{"compound": "tetragonal intermetallic Mn3Co4Al", "space_group": "No. 139", "method": "r2SCAN", "heat of formation [eV atom⁻¹]": -0.23}
{"compound": "tetragonal bismuth copper oxytelluride", "space_group": "No. 129", "method": "PBEsol", "heat of formation [eV atom⁻¹]": -0.58}